First-principles data

ligand substitution in aqueous medium ([Sn(SO$_{4}$)(OH)$_{2}$(H$_{2}$O)$_{3}$] + H⁺ + HSO$_{4}$⁻ ⇄ [Sn(HSO$_{4}$)(SO$_{4}$)(OH)(H$_{2}$O)$_{3}$] + H$_{2}$O), ligand, in any protonation state: sulfate | r²SCAN-D4/SMD//B3LYP-D4 with 12 explicit outer waters (remark: not checked against measurements, and ωB97M-V/SMD's mean absolute error on binding constants is 2.5 log units) | log10 of the equilibrium constant at 25 °C: -4.6
SiH$_{3}$CH$_{3}$ on the Si/Ti-terminated C54 TiSi$_{2}$(131) surface (a < b < c setting) | RPBE//rev-vdW-DF2 (remark: the same calculation in rev-vdW-DF2 missed its lab check) | adsorption energy (negative if bound): -0.38 eV | formation energy (against CH4(g), SiH4(g) and H2(g)): -0.06 eV